compound & theory & closest O(ads)–Ru(surf) contact [Å] & closest C(ads)–Ru(surf) contact [Å] & longest C-C bond length in the adsorbate [Å] & length of the C–O bond in the adsorbed state [Å] \\
\hline
cyclo-C(CH2CH3)(O)CHCCHCHCH adsorbed on Ru(0001) & rev-vdW-DF2 & 1.98 & 2.12 & 1.55 & 1.43 \\